cubic iron silicide (Fe3Si) (Pm-3m, cubic)
functional: DFT-r2SCAN
remark: without LO-TO splitting
top optical phonon: 356 cm-1